First-principles data

PBEsol ΔSCF on r²SCAN+rVV10 geometries gives a surface Hf atom (bonded to 5 O, and to O of the adsorbate; 0.8 Å below the adsorbate-free surface's top heavy atom) beside adsorbed atomic O on bare, unpassivated (001) surface of the monoclinic polymorph of HfO2 (adsorption density 0.95 nm⁻²) (remark: its lab check passed, but had no case like this; the surface is metastable, as it has a lower form; its calibration, in a metal, may not carry over; less sure for a transition metal in a compound) an E_B(Hf 4f7/2) (adsorbate-free surface E_vac = 0, calibrated to one experimental line) of 21.89 eV.